{"formula": "Pt31GeS32", "sg": "Amm2, orthorhombic", "xc": "r²SCANh", "volume per atom [Å3/atom]": 19}
{"formula": "Sr2LaN2Cl", "sg": "P-3m1", "xc": "r²SCAN", "volume per atom [Å3/atom]": 21}
{"formula": "Sr47Mg23Al2P48", "sg": "Pm, monoclinic", "xc": "LAK", "volume per atom [Å3/atom]": 27}
{"formula": "V12Al3C8", "sg": "P63/mcm", "xc": "r²SCAN", "volume per atom [Å3/atom]": 11}
{"formula": "ordered Mg0.2Cd0.8Te", "sg": "I-4m2, tetragonal", "xc": "r²SCAN+rVV10", "volume per atom [Å3/atom]": 34}
{"formula": "Sb23O30F3", "sg": "Cm", "xc": "r²SCAN+rVV10", "volume per atom [Å3/atom]": 18}
{"formula": "KMo2O5", "sg": "Immm, orthorhombic", "xc": "r²SCANh", "volume per atom [Å3/atom]": 14}
{"formula": "Fe5Sn2B", "sg": "I4/mcm, tetragonal", "xc": "r²SCAN", "volume per atom [Å3/atom]": 14}
{"formula": "Hf4AlPb2N2", "sg": "P-6m2", "case": "no spin", "xc": "r²SCAN+rVV10", "volume per atom [Å3/atom]": 19}
{"formula": "RbNbMo2Se6", "sg": "P-62m", "xc": "r²SCAN+rVV10", "volume per atom [Å3/atom]": 26}
{"formula": "SrY2HfSe6", "sg": "C2/m", "xc": "r²SCAN+rVV10", "volume per atom [Å3/atom]": 28}
{"formula": "Hg2CdBe3Te6", "sg": "I-42d, tetragonal", "xc": "r²SCAN+rVV10", "volume per atom [Å3/atom]": 28}
{"formula": "MnSn3", "sg": "P-1", "xc": "r²SCAN", "volume per atom [Å3/atom]": 24}
{"formula": "Hf3WN6", "sg": "Ia-3, cubic", "xc": "r²SCAN", "volume per atom [Å3/atom]": 12}
{"formula": "Co3Sn7", "sg": "Im-3m, cubic", "xc": "r²SCAN", "volume per atom [Å3/atom]": 19}
{"formula": "FePt4Ga2", "sg": "Ibam", "xc": "r²SCAN", "volume per atom [Å3/atom]": 15}